First-principles data

formula & symmetry & system & functional & F vibrational energy ħω (lowest of three modes, frozen host lattice) [meV] & intermediate ħω of the three localized F modes in a rigid host lattice [meV] & highest F vibrational frequency ħω in the rigid-lattice approximation [meV] \\
\hline
NV & P$\bar{6}$m2 & fluorine trapped by the nitrogen vacancy, F next to 6 V and 8 N & r2SCAN meta-GGA & 50 & 50 & 50 \\